We ran r²SCAN on Ga+Lu co-substituted rocksalt AlN (cation-site fractions: 8.33% Ga, 8.33% Lu) (stress-free, one quasi-random Al40Ga4Lu4N48 cell) (remark: the same calculation in r2SCAN+rVV10 missed its lab check) and found that its energy relative to the wurtzite-type (B4) structure is 400.1 meV per formula unit.

We ran PBEsol on zinc blende Zn0.67Mg0.33O with Si on 4.17% of the cation sites and compensating vacancies on 4.17% of the cation sites (stress-free, one quasi-random Zn28Mg16Si2O48 cell) (remark: not checked against measurements) and found that its energy relative to the wurtzite-type (B4) structure is 38.8 meV per formula unit.

When Na+In co-substituted rocksalt ZnO (cation-site fractions: 16.7% Na, 16.7% In) (stress-free, one quasi-random Zn32Na8In8O48 cell) is calculated with r²SCAN (remark: the same calculation in r2SCAN+rVV10 missed its lab check), the energy relative to the wurtzite-type (B4) structure is -3.9 meV per formula unit.

We ran HSE06 on r2SCAN+rVV10 geometries on rock salt GaN with Li on 4.17% of the cation sites and Ta on 4.17% of the cation sites (stress-free, one quasi-random Ga44Li2Ta2N48 cell) (remark: the same calculation in r2SCAN+rVV10 missed its lab check) and found that its energy relative to the wurtzite-type (B4) structure is 796.6 meV per formula unit.

We ran r2SCAN+rVV10 on layered hexagonal (held flat) GaN with Ca on 25% of the cation sites and Nb on 12.5% of the cation sites (stress-free, one quasi-random Ga30Ca12Nb6N48 cell) (remark: not checked against measurements) and found that its energy relative to the wurtzite-type (B4) structure is 211.7 meV per formula unit.

When Li+V co-substituted rocksalt AlN (cation-site fractions: 8.33% Li, 8.33% V) (stress-free, one quasi-random Al40Li4V4N48 cell) is calculated with HSE06 on r2SCAN+rVV10 geometries (remark: the same calculation in r2SCAN+rVV10 missed its lab check; a structure wasn't relaxed in its final electronic state; a structure has almost no gap, so the k-mesh may be too coarse), the energy relative to the wurtzite-type (B4) structure is 108.1 meV per formula unit.

When sphalerite-type GaN with Li and Nb occupying 4.17% and 4.17% of the cation sublattice, respectively (stress-free, one quasi-random Ga44Li2Nb2N48 cell) is calculated with LDA (remark: not checked against measurements), the energy relative to the wurtzite-type (B4) structure is 41.9 meV per formula unit.

When zinc blende AlN with Zn on 12.5% of the cation sites and Sn on 12.5% of the cation sites (stress-free, one quasi-random Al36Zn6Sn6N48 cell) is calculated with r²SCAN (remark: not checked against measurements), the energy relative to the wurtzite-type (B4) structure is 0.2 meV per formula unit.

We ran r²SCAN on Li+Al co-substituted rocksalt ZnO (cation-site fractions: 25% Li, 25% Al) (stress-free, one quasi-random Zn24Li12Al12O48 cell) (remark: the same calculation in r2SCAN+rVV10 missed its lab check) and found that its energy relative to the wurtzite-type (B4) structure is 15.7 meV per formula unit.

We ran PBEsol on layered hexagonal ZnO (flatness imposed) with an Se content of 8.33% on the anion sublattice (stress-free, Zn48O44Se4 cell) (remark: not checked against measurements) and found that its energy relative to the wurtzite-type (B4) structure is 175.4 meV per formula unit.

When layered hexagonal (held flat) Al0.67Sc0.33N with Mg on 2.08% of the cation sites and Si on 2.08% of the cation sites (stress-free, one quasi-random Al30Sc16SiMgN48 cell) is calculated with r²SCAN (remark: not checked against measurements), the energy relative to the wurtzite-type (B4) structure is 85.8 meV per formula unit.

We ran HSE06 on r2SCAN+rVV10 geometries on layered hexagonal (held flat) AlN with Mg on 25% of the cation sites and Zr on 25% of the cation sites, with the dopants filling whole columns along c (stress-free, Al24Mg12Zr12N48 cell) (remark: not checked against measurements) and found that its energy relative to the wurtzite-type (B4) structure is 62.8 meV per formula unit.

When magnesium-doped ZnS, hexagonal BN-like polymorph with planarity enforced, 25% cation-site doping (stress-free, one quasi-random Zn36Mg12S48 cell) is calculated with PBEsol (remark: not checked against measurements), the energy relative to the wurtzite-type (B4) structure is 261.5 meV per formula unit.

We ran r²SCAN on rock salt Al0.75Sc0.25N with P on 2.08% of the anion sites (stress-free, one quasi-random Al36Sc12PN47 cell) (remark: the same calculation in r2SCAN+rVV10 missed its lab check) and found that its energy relative to the wurtzite-type (B4) structure is 254.7 meV per formula unit.

When rock salt AlN with Be on 8.33% of the cation sites and Zr on 8.33% of the cation sites (stress-free, one quasi-random Al40Be4Zr4N48 cell) is calculated with r²SCAN (remark: the same calculation in r2SCAN+rVV10 missed its lab check), the energy relative to the wurtzite-type (B4) structure is 313.4 meV per formula unit.

When rock salt Al0.67Sc0.33N with C on 2.08% of the anion sites and O on 2.08% of the anion sites (stress-free, one quasi-random Al32Sc16CN46O cell) is calculated with HSE06 on r2SCAN+rVV10 geometries (remark: the same calculation in r2SCAN+rVV10 missed its lab check), the energy relative to the wurtzite-type (B4) structure is 116.5 meV per formula unit.

When zinc blende AlN with Li on 8.33% of the cation sites and P on 8.33% of the cation sites (stress-free, one quasi-random Al40Li4P4N48 cell) is calculated with r2SCAN+rVV10 (remark: not checked against measurements), the energy relative to the wurtzite-type (B4) structure is -37.5 meV per formula unit.

We ran LDA on Li+Sc co-substituted rocksalt ZnO (cation-site fractions: 4.17% Li, 4.17% Sc) (stress-free, one quasi-random Zn44Li2Sc2O48 cell) (remark: the same calculation in r2SCAN+rVV10 missed its lab check) and found that its energy relative to the wurtzite-type (B4) structure is 160.2 meV per formula unit.

When AlN:Be (layered hexagonal, planarity enforced, Be = 18.8% of cations, compensating V_N = 6.25% of N sites) (stress-free, one quasi-random Al39Be9N45 cell) is calculated with HSE06 on r2SCAN+rVV10 geometries (remark: not checked against measurements), the energy relative to the wurtzite-type (B4) structure is 178.7 meV per formula unit.

We ran r2SCAN+rVV10 on sphalerite-type ZnO with Si occupying 2.08% of the cation sublattice and compensating vacancies occupying 2.08% of it (stress-free, one quasi-random Zn46SiO48 cell) (remark: not checked against measurements) and found that its energy relative to the wurtzite-type (B4) structure is 19.3 meV per formula unit.